the gas-phase dissociation Co(MeCp)(CO) → Co(MeCp) + CO was studied in ωB97M-V//ωB97X-D3(BJ) (remark: not checked against measurements; far from the other functionals), where its BDE at 0 K equals 1.82 eV.
B_Si at the (111) CTB in Si (space group Fd-3m, cubic) (charge -1) was studied in PBEsol on rescaled r2SCAN geometries (VASP) (remark: not checked against measurements), where its ΔE_seg (site adjacent to the fault plane, nearest position, negative = segregation favored) equals 0.045 eV and its minimum segregation energy among sites near the fault, negative if attractive equals -0.003 eV.
Within r2SCAN-D4//ωB97X-D3(BJ), Cl⁺ fragment ion production via e⁻ + MoH2Cl4 → MoH2Cl3 + Cl⁺ + 2e⁻ in the gas phase (remark: not checked against measurements; the neutral has a lower form) is found to have an Eth (thermochemical, 0 K) of 15.18 eV.
Within r2SCAN+rVV10, wurtzite-type AlN containing Zr at 6.25% of cation sites and charge-balancing cation vacancies at 2.08% of cation sites ((0001) film at +1% biaxial strain, one quasi-random Al44Zr3N48 cell) is found to have a volume per cation of 21.56 Å^3, a ratio of the c to the a lattice parameter of 1.547, a mean wurtzite u value of 0.3910 and an in-plane film stress, averaged over the two in-plane directions (tensile > 0) of 4.2 GPa.
gaseous ZrH2⁻ (doublet, anion of: zirconium dihydride) was studied in ωB97X-D3(BJ), where its zero-point energy equals 0.198 eV.
wurtzite AlN with Gd on 8.33% of the cation sites ((0001) film at +3% biaxial strain, one quasi-random Al44Gd4N48 cell) was studied in r2SCAN+rVV10 (remark: not checked against measurements), where its ε⊥^S (static, E ⊥ c) equals 9.18 and its clamped static relative permittivity along the c axis equals 11.11.
YAgSb2 (space group P4/nmm, tetragonal) (r2SCAN structure) was studied in PBEsol + Boltzmann transport with a constant mean free path (remark: the same calculation in r2SCAN missed its lab check; may not be converged; so anisotropic that a polycrystal's value can lie far from the mean), where its nH(295 K) from the magnitude of the mean Hall coefficient equals 21.8 ×10²² cm⁻³ and its Hall mobility per nm of mean free path at 295 K equals 0.127 cm² V⁻¹ s⁻¹.
Within B2GP-PLYP-D3(BJ)//ωB97X-D3(BJ), dissociative electron capture by Ge(SiH3)2 in the gas phase giving Ge(SiH3) + SiH3⁻ (remark: not checked against measurements) is found to have an Eth (thermochemical, 0 K) of 1.25 eV.
Within HSE06 on r2SCAN geometries, a Ga atom (bonded to 5 O; 3.50 Å from the defect) (the lower in coupling of 2 such) at an O vacancy (charge 0; the missing O was bonded to 1 In and 2 Ga; nearest metals Ga at 1.5 Å, Ga at 1.5 Å, In at 2.3 Å, Ga at 2.7 Å and Ga at 3.5 Å) in amorphous In-Ga-Zn oxide (In:Ga:Zn = 2:3:1) (remark: such values missed their lab check; a learned potential made the glass) is found to have a NQCC C_Q for Ga-71 of -18.5 MHz.
an isolated Cu adatom on Ir(111) covered with 0.25 ML of Cl was studied in DFT-PBEsol (remark: not checked against measurements; the adatom is metastable, as it's lower once it enters or rearranges the surface; it may sink or react before it hops; it has partly or wholly broken a bond of the surface; the added element's arrangement is assumed), where its Ed (hopping, easiest direction) equals 0.466 eV.
In on Y's site in YAG (Y3Al5O12) (space group Ia-3d) was studied in DFT-r2SCAN (remark: this charge state isn't settled), where its net atomic charge of In from Bader analysis, defect charge state -2 equals 0.82 e.
The reaction Ru(tmm)(CO)3 → C7H5O3Ru* + H* (by C-H scission; Ru(tmm)(CO)3 = tricarbonyl(trimethylenemethane)ruthenium) at a full inhibitor layer of CF3COOH (bound by CF3COOH → C2O2F3* + ½ H2; 6.3 per nm²), less one molecule per cell, on pristine Ru(0001) (1.57 nm² cell) was studied in rev-vdW-DF2//r2SCAN+rVV10 (remark: not checked against measurements; the inhibitors move aside, over an unknown barrier; the top may be a constrained point on the way into the layer), where its ETS relative to the separated reactants equals 2.24 eV and its shift of the transition-state energy by the inhibitor, inhibited less uninhibited surface, each at its best site equals 5.28 eV.
Within r2SCAN+rVV10, the polar Pca2₁ phase of ZrO2 with 18.8 cat.% Al and compensating vacancies on 4.69% of O sites (stress-free, one quasi-random Zr26Al6O61 cell, uniform polarization reversal through the tetragonal structure) (remark: not checked against measurements; the polar phase is strongly distorted; the tetragonal structure is distorted; the reversed state isn't stable) is found to have a barrier height to the tetragonal (t) phase of 7.3 meV per formula unit.
Within rev-vdW-DF2, Br loss from TiBr4* to give TiBr3* and Br* on the Si-terminated (210) facet of TiSi (axis convention b < c < a) (remark: this method puts whole depositions too far uphill) is found to have a reaction energy at infinite separation of the adsorbed species of -0.24 eV.
a rearranged form of amorphous Al2O3 with OH, after adsorbing 7.2 HF per nm² (1.11 nm² cell) was studied in r2SCAN+rVV10 (remark: a rebuilt layer, which a real surface needn't reach; one patch of a glass that a learned potential made), where its ΔE_vac vs. the unmodified surface (referenced to the potential deep in the slab) equals 1.61 eV.
An O atom (neighbours Ga at 1.81 Å (which has 4 O), Zn at 1.86 Å (3 O), Ga at 1.99 Å (3 O); 2.67 Å from the defect) at an O vacancy holding two H (charge 0; as two H on metals; the missing O was bonded to 1 Ga and 2 Zn; nearest metals Ga at 1.8 Å, Zn at 2.0 Å, Zn at 2.8 Å, In at 2.9 Å and Ga at 3.7 Å) in a-InGaZnO4 (low density, 4.75 g/cc) was studied in r2SCAN ΔSCF (remark: not checked against measurements; a learned potential made the glass), where its O 1s chemical shift in binding energy, referenced to the average of all O sites in the defect-free film equals 0.62 eV.